Computed values

formula & space group & case & method & remark & result \\
\hline
Zn2OS & I-42d & N on S's site & r2SCAN with HSE06 band edges & - & number of unpaired electrons (q = +2) 1; number of unpaired electrons (q = +1) 0.00; number of unpaired electrons (q = 0) 1; number of unpaired electrons (q = -1) 0.00 \\
norsethite BaC2MgO6 & R-3c, No. 167 & Li_Mg & r2SCAN with HSE06 band edges & further charges may be stable & number of unpaired electrons (q = 0) 1; number of unpaired electrons (q = -1) 0.00 \\
Mg2GeO4 & Pnma & Sb on Ge's site & r2SCAN with HSE06 band edges & - & number of unpaired electrons (q = +1) 0.00; number of unpaired electrons (q = 0) 1; number of unpaired electrons (q = -1) 0.00 \\
2H-AlN & - & Cr_i & r2SCAN with HSE06 band edges & - & number of unpaired electrons (q = +3) 3; number of unpaired electrons (q = +2) 2; number of unpaired electrons (q = +1) 1; number of unpaired electrons (q = 0) 0.00 \\
Hf7O16Zr & P1, No. 1 & Hf_i & r2SCAN with HSE06 band edges & - & number of unpaired electrons (q = +4) 0.00; number of unpaired electrons (q = +3) 1; number of unpaired electrons (q = +2) 0.00; number of unpaired electrons (q = +1) 1; number of unpaired electrons (q = 0) 0.00 \\
Ag10O13Si4 & P-1, No. 2 & C_O, site 2i at 0.18 0.12 0.22 & r2SCAN with HSE06 band edges & - & number of unpaired electrons (q = +1) 1; number of unpaired electrons (q = 0) 0.00; number of unpaired electrons (q = -1) 1 \\
Ca2S4Si & Pnma, No. 62 & N_S, site 4c at 0.05 0.25 0.72 & r2SCAN with HSE06 band edges & - & number of unpaired electrons (q = +2) 1; number of unpaired electrons (q = +1) 0.00; number of unpaired electrons (q = 0) 1; number of unpaired electrons (q = -1) 0.00 \\
Hg2(AsO4)F & C2/c & O on F's site & r2SCAN with HSE06 band edges & - & number of unpaired electrons (q = +1) 2; number of unpaired electrons (q = 0) 1; number of unpaired electrons (q = -1) 0.00 \\
α-GeSe & Pnma, No. 62 & Al_Ge & r2SCAN+rVV10 with HSE06 band edges & - & number of unpaired electrons (q = +1) 0.00; number of unpaired electrons (q = 0) 1; number of unpaired electrons (q = -1) 0.00 \\
BiCuPtS3 & P212121, No. 19 & Pt_Cu & r2SCAN with HSE06 band edges & further charges may be stable & number of unpaired electrons (q = +1) 2; number of unpaired electrons (q = 0) 1; number of unpaired electrons (q = -1) 0.00 \\
Ba3NF3 & P21/m & Eu on Ba's site, site 2e at 0.08 0.25 0.37 & r2SCAN with HSE06 band edges & - & number of unpaired electrons (q = +2) 5; number of unpaired electrons (q = +1) 6; number of unpaired electrons (q = 0) 7 \\
FeSi-type RuSi & P213, No. 198 & Sb_Si & r2SCAN with HSE06 band edges & further charges may be stable & number of unpaired electrons (q = +1) 0.00; number of unpaired electrons (q = 0) 1 \\